First-principles data

wurtzite-phase AlN, (0001) film at +2% biaxial strain, uniform polarization reversal through the layered hexagonal structure | HSE06 on r2SCAN+rVV10 geometries (remark: not checked against measurements) | ferroelectric switching barrier 280.7 meV per formula unit